{"formula": "pristine (001) facet of m-ZrO₂", "case": "surface Zr atom (bonded to 4 O, and to Cl of the adsorbate; 0.9 Å below the adsorbate-free surface's top heavy atom) beside reacted SiMe3Cl (split into C3H9Si (on O) and Cl (on Zr)), adsorption density 0.93 nm⁻²", "xc": "r2SCAN+rVV10", "remark": "the surface is metastable, as it has a lower form; other products may be lower", "shortest bond length Zr-O [Å]": 1.92, "longest bond length Zr-O [Å]": 2.13, "bond length Zr-Cl (to the adsorbate) [Å]": 2.48}